DFT results

r2SCAN meta-GGA predicts that PtSi (I4/mcm) has a magnetic moment per atom of 0.00 Bohr magnetons per atom.